DFT results

oxygen interstitial near the heterointerface of an amorphous SiO₂ film on amorphous InGaZnO₄, amorphous InGaZnO₄ side of interface no. 1, distance 5.7 Å, bonding environment (1 In, 1 O, 1 Zn) for q = +2 and (2 Ga, 1 In, 1 Zn) for q = -2 by HSE06 (remark: one site in one model; the defect moves or rebonds away from this site; not converged with the cell's size; an unsure charge correction; its depth differs with its charge; this method missed its lab check) → disproportionation energy U_eff for 2 D^q → D^(q+1) + D^(q−1), q = +1 -0.41 eV
an O vacancy near the interface of amorphous SiO2 on monolayer MoS2, 7.3 Å into the amorphous SiO2 from interface 2, at a site bonded to 2 Si by TASK (remark: one site in one model; not converged with the cell's size; the same calculation in HSE06 missed its lab check) → disproportionation energy U_eff for 2 D^q → D^(q+1) + D^(q−1), q = +1 -2.38 eV
near-interface H_i at the GaN(1-100)/Si₃N₄ interface, depth 2.2 Å in GaN from interface 2, N-bonded (1) at charge +1, Ga-bonded (3) at charge -1 by r²SCAN (remark: one site in one model; its rebonding leaves an atom further out short of a bond; the defect moves or rebonds away from this site; the H stays a proton, with its electrons on the stack's own atoms; the same calculation in HSE06 missed its lab check) → disproportionation energy U_eff for 2 D^q → D^(q+1) + D^(q−1), q = 0 -0.48 eV
As vacancy in the interfacial region between HfO₂ and the Ga-terminated GaAs(001) substrate, 1.8 Å from interface 1 toward the GaAs bulk, top cation-terminated (001) GaAs/HfO₂ boundary, bonds to 4 Ga by TASK (remark: one site in one model; the same calculation in HSE06 missed its lab check) → disproportionation energy U_eff for 2 D^q → D^(q+1) + D^(q−1), q = +2 -0.53 eV, disproportionation energy U_eff for 2 D^q → D^(q+1) + D^(q−1), q = +1 1.03 eV, disproportionation energy U_eff for 2 D^q → D^(q+1) + D^(q−1), q = 0 0.33 eV
Mo at the Al site near the interface of a-Al₂O₃ on ML MoS₂, interface 1, depth 5.0 Å into a-Al₂O₃, 4 oxygen neighbors by HISS (remark: one site in one model; includes a wider rearrangement of the stack; not converged with the cell's size; the same calculation in HSE06 missed its lab check) → disproportionation energy U_eff for 2 D^q → D^(q+1) + D^(q−1), q = +2 1.41 eV
N_O near the Al₂O₃/GaN(0001) interface, 1.1 Å into amorphous Al₂O₃ from interface 1, Ga face (0001) of GaN against Al₂O₃, site bonded to 2 Al + 1 Ga by TASK (remark: one site in one model; includes a wider rearrangement of the stack; not converged with the cell's size; the same calculation in HSE06 missed its lab check) → disproportionation energy U_eff for 2 D^q → D^(q+1) + D^(q−1), q = +4 0.81 eV
missing Ge atom close to the HfO₂/Ge(001) heterointerface, 0.5 Å into the Ge from interface 1, the upper (001) face of Ge against HfO2, at a site bonded to 2 Ge + 2 O by TASK (remark: one site in one model; includes a wider rearrangement of the stack; not converged with the cell's size; the same calculation in HSE06 missed its lab check) → disproportionation energy U_eff for 2 D^q → D^(q+1) + D^(q−1), q = -1 0.83 eV, disproportionation energy U_eff for 2 D^q → D^(q+1) + D^(q−1), q = -2 -0.86 eV, disproportionation energy U_eff for 2 D^q → D^(q+1) + D^(q−1), q = -3 0.21 eV
Al vacancy near the SiO₂/polar-Al₀.₂₅Ga₀.₇₅N interfaces, 5.9 Å deep in Al₀.₂₅Ga₀.₇₅N, measured from interface 1 (metal-polar (0001) face of Al₀.₂₅Ga₀.₇₅N against SiO₂), 4 N neighbours by TASK (remark: one site in one model; a broken-symmetry spin state; the same calculation in HSE06 missed its lab check) → disproportionation energy U_eff for 2 D^q → D^(q+1) + D^(q−1), q = 0 0.52 eV
O-site N near the a-Al₂O₃/a-InGaZnO₄ interface, 0.4 Å deep in the a-Al₂O₃ layer measured from interface 2, bonded to 2 Al and 2 In by HISS (remark: one site in one model; includes a wider rearrangement of the stack; the same calculation in HSE06 missed its lab check) → disproportionation energy U_eff for 2 D^q → D^(q+1) + D^(q−1), q = +1 -0.36 eV, disproportionation energy U_eff for 2 D^q → D^(q+1) + D^(q−1), q = 0 -0.21 eV
O vacancy near the interface of a ZrO₂ and SiO₂ bilayer on Si(001), ZrO₂ outermost, 2.7 Å into amorphous SiO₂ from interface 3 (second SiO₂/ZrO₂ interface), site bonded to 1 Si and 1 Zr by HISS (remark: one site in one model; includes a wider rearrangement of the stack; the same calculation in HSE06 missed its lab check) → disproportionation energy U_eff for 2 D^q → D^(q+1) + D^(q−1), q = +1 0.27 eV
Si vacancy near the Ge/Si(001) interface with the Ge pseudomorphic, Si side of interface 1, 4.8 Å in, site bound to 4 Si by TASK (remark: one site in one model; the same calculation in HSE06 missed its lab check) → disproportionation energy U_eff for 2 D^q → D^(q+1) + D^(q−1), q = -1 0.03 eV
a Ge vacancy near the interface of pseudomorphic Si0.5Ge0.5 on Si(001), 7.7 Å into the Si0.5Ge0.5 from interface 1, at a site bonded to 3 Ge + 1 Si by HISS (remark: one site in one model; a nearby site is lower; a lower state of another sort isn't counted; the same calculation in HSE06 missed its lab check) → disproportionation energy U_eff for 2 D^q → D^(q+1) + D^(q−1), q = 0 0.65 eV
oxygen interstitial near the heterointerface of an amorphous Al₂O₃ film on amorphous InGaZn₄O₇, 4.3 Å into the amorphous InGaZn4O7 from interface 1, bonded to 1 Ga + 1 In + 2 Zn at charge 0, bonded to 2 Al + 1 In + 1 Zn at charge -2 by HISS (remark: one site in one model; includes a wider rearrangement of the stack; the defect moves or rebonds away from this site; not converged with the cell's size; its depth differs with its charge; the same calculation in HSE06 missed its lab check) → disproportionation energy U_eff for 2 D^q → D^(q+1) + D^(q−1), q = -1 -1.77 eV
interstitial H near the interface of Al2O3 on Al0.25Ga0.75N(0001), 0.9 Å into the Al0.25Ga0.75N from interface 2, the N face, (000-1), of Al0.25Ga0.75N against Al2O3, bonded to 1 N at charge +1, bonded to 2 Al at charge -1 by TASK (remark: one site in one model; the H stays a proton, with its electrons on the stack's own atoms; its depth differs with its charge; the same calculation in HSE06 missed its lab check) → disproportionation energy U_eff for 2 D^q → D^(q+1) + D^(q−1), q = 0 -3.08 eV
interstitial O near the interface of SiO2 on Si0.5Ge0.5(001) strained to Si, 0.8 Å into the Si0.5Ge0.5 from interface 2, bonded to 2 Si at charge 0, bonded to 2 Si at charge -2 by HISS (remark: one site in one model; its rebonding leaves an atom further out short of a bond; not converged with the cell's size; its depth differs with its charge; the same calculation in HSE06 missed its lab check) → disproportionation energy U_eff for 2 D^q → D^(q+1) + D^(q−1), q = -1 -1.97 eV
a Si vacancy near the interface of SiO2 on 4H-SiC(1-100), 1.9 Å into the 4H-SiC from interface 1, at a site bonded to 4 C by TASK (remark: one site in one model; the defect moves or rebonds away from this site; a broken-symmetry spin state; the same calculation in HSE06 missed its lab check) → disproportionation energy U_eff for 2 D^q → D^(q+1) + D^(q−1), q = -1 0.49 eV
near-interface V_O, monoclinic ZrO₂(001) on amorphous SiO₂, depth 1.8 Å into m-ZrO₂ measured from interface 2, 3 Zr neighbours by r²SCAN (remark: one site in one model; not converged with the cell's size; the same calculation in HSE06 missed its lab check) → disproportionation energy U_eff for 2 D^q → D^(q+1) + D^(q−1), q = +1 0.02 eV
interstitial hydrogen close to the interface between pseudomorphic Al₀.₂₅Ga₀.₇₅As and GaAs(001), 5.7 Å into GaAs from interface 1, bonded to 1 As + 1 Ga at charge +1 and to 1 Ga at charge -1 by TASK (remark: one site in one model; its depth differs with its charge; the same calculation in HSE06 missed its lab check) → disproportionation energy U_eff for 2 D^q → D^(q+1) + D^(q−1), q = 0 -0.88 eV
an O vacancy near the interface of amorphous HfO2 on amorphous In2O3, 3.7 Å into the amorphous In2O3 from interface 1, at a site bonded to 3 In by r²SCAN (remark: one site in one model; a lower structure may be missing; the same calculation in HSE06 missed its lab check) → disproportionation energy U_eff for 2 D^q → D^(q+1) + D^(q−1), q = +1 -0.74 eV
N vacancy near the SiO₂/polar-GaN interfaces, GaN side of interface 2, the N-face (000-1) of GaN facing SiO₂, 5.9 Å in, 4 Ga neighbours by TASK (remark: one site in one model; not converged with the cell's size; the same calculation in HSE06 missed its lab check) → disproportionation energy U_eff for 2 D^q → D^(q+1) + D^(q−1), q = +2 -0.16 eV
O_i near the SiO₂/Si-strained Si₀.₇₅Ge₀.₂₅(001) interface, distance to interface 1 = 2.4 Å, in a-SiO₂, CN(Si) = 2 at q = 0, CN(Si) = 2 at q = -2 by r²SCAN (remark: one site in one model; the defect moves or rebonds away from this site; its depth differs with its charge; the same calculation in HSE06 missed its lab check) → disproportionation energy U_eff for 2 D^q → D^(q+1) + D^(q−1), q = -1 0.70 eV
nitrogen vacancy near the interface of (0001)-oriented GaN with HfO₂, depth 0.9 Å in GaN, interface 2 = N-polar (000-1) GaN meeting HfO₂, 3 Ga + 1 Hf nearest neighbours by TASK (remark: one site in one model; the same calculation in HSE06 missed its lab check) → disproportionation energy U_eff for 2 D^q → D^(q+1) + D^(q−1), q = 0 -0.04 eV, disproportionation energy U_eff for 2 D^q → D^(q+1) + D^(q−1), q = -1 1.09 eV, disproportionation energy U_eff for 2 D^q → D^(q+1) + D^(q−1), q = -2 -0.38 eV
In vacancy in the interfacial region between Al₂O₃ and the As-terminated In₀.₅Ga₀.₅As(001) substrate, 5.4 Å into the In₀.₅Ga₀.₅As from interface 2, lower As-terminated (001) In₀.₅Ga₀.₅As surface against Al₂O₃, 4 As nearest neighbours by HSE06 (remark: one site in one model; the defect moves or rebonds away from this site; this method missed its lab check) → disproportionation energy U_eff for 2 D^q → D^(q+1) + D^(q−1), q = +2 -0.08 eV, disproportionation energy U_eff for 2 D^q → D^(q+1) + D^(q−1), q = +1 0.53 eV, disproportionation energy U_eff for 2 D^q → D^(q+1) + D^(q−1), q = 0 -0.40 eV
oxygen interstitial near the heterointerface of an amorphous HfO₂ film on amorphous InGa₃Zn₂O₈, inside the amorphous HfO₂ film, 3.4 Å off interface 2, +2 state bonded to 2 hafnium and 1 oxygen, -2 state bonded to 3 hafnium by HSE06 (remark: one site in one model; includes a wider rearrangement of the stack; not converged with the cell's size; this method missed its lab check) → disproportionation energy U_eff for 2 D^q → D^(q+1) + D^(q−1), q = +1 0.80 eV